Simulation summary

crystal, case, theory, remark, result
amorphous Si3N4, "Pt on Si's site, mean over sites", HSE06, this method missed its lab check in oxides; a learned potential made the glass; often inside a band, "Et − EV, vertical transition -2 → -3 4.75 eV; -2 → -3 charge transition level below the conduction band bottom, atoms fixed in the relaxed structure of charge state -2 -0.54 eV"
InGeSbTe glass (atomic ratio In:Ge:Sb:Te = 15:23:24:38), -, r²SCAN+rVV10, a learned potential made the glass, density ρ 5.87 g cm⁻³
Hf₁₈.₃Al₁₀.₉Si₆O₆₄.₉ glass, -, r²SCAN+rVV10, a learned potential made the glass, "vibrational specific heat (harmonic, T = 100 K) 0.137 kJ/(kg K); vibrational specific heat (harmonic, T = 150 K) 0.213 kJ/(kg K); vibrational specific heat (harmonic, T = 200 K) 0.276 kJ/(kg K); vibrational specific heat (harmonic, T = 250 K) 0.326 kJ/(kg K); vibrational specific heat (harmonic, T = 300 K) 0.364 kJ/(kg K); vibrational specific heat (harmonic, T = 400 K) 0.417 kJ/(kg K)"
glassy 83TiO₂·17Bi₂O₃, -, r²SCAN+rVV10, a learned potential made the glass, density ρ 5.65 g cm⁻³
WNiN glass (atomic ratio W:Ni:N = 49:30:21), -, r2SCAN, a learned potential made the glass, "ρ (Kubo-Greenwood, 300 K) 183 μΩ-cm"
Sn₂₆.₃In₅.₃Zn₃.₉O₆₄.₅ glass, -, r2SCAN, a learned potential made the glass, static k value 16.480
InGaZnO₄ glass, "interstitial copper, averaged over sites", HSE06, this method failed its lab check; a learned potential made the glass; only 1 of 6 sites gave a value, donor level (+/0) above Ev 3.22 eV; donor level (+/0) below Ec -0.44 eV; acceptor level (0/-) above Ev 3.36 eV; acceptor level (0/-) below Ec -0.58 eV
GeSbSeS glass (atomic ratio Ge:Sb:Se:S = 41:7:28:24), -, r²SCAN+rVV10, a learned potential made the glass, "vibrational specific heat (harmonic, T = 500 K) 0.357 kJ/(kg K); vibrational specific heat (harmonic, T = 600 K) 0.360 kJ/(kg K)"